| formula | symmetry | system | method | remark | migration energy for three-dimensional diffusion [eV] | E_saddle,max (solute hops) − E_min (solute–vacancy pair) [eV] |
|---|---|---|---|---|---|---|
| Al3Sc | Pm-3m | Ti migration by the vacancy mechanism, on Al's site, paired with a vacancy of Al | optB86b-vdW on r2SCAN geometries | not checked against measurements; an upper bound; activation energies built on it missed their lab check | 1.12 | 0.88 |